orthorhombic Sc3Sb2Se [Immm] / r2SCAN+rVV10 / product of bulk resistivity and electron mean free path 22.1 10⁻¹⁶ Ω m² / ρλ along the best axis 20.7 10⁻¹⁶ Ω m² / (ρλ)_max (worst axis) 23.4 10⁻¹⁶ Ω m² / spin polarization P of the electric current (P < 0 for minority spin) 0.00 %
rhombohedral Pd4ZnAl3 [R3] / r2SCAN / product of bulk resistivity and electron mean free path 10.9 10⁻¹⁶ Ω m² / ρλ along the best axis 10.8 10⁻¹⁶ Ω m² / (ρλ)_max (worst axis) 11.2 10⁻¹⁶ Ω m² / spin polarization P of the electric current (P < 0 for minority spin) 0.00 %